{"compound": "ordered Zr0.75Ti0.25N", "space_group": "Cmmm, no. 65", "system": "point defect V_{Ti}×, 32-atom cell", "method": "DFT (LDA)", "DOS within ~0.4 eV of EF [states/eV per atom]": 0.317}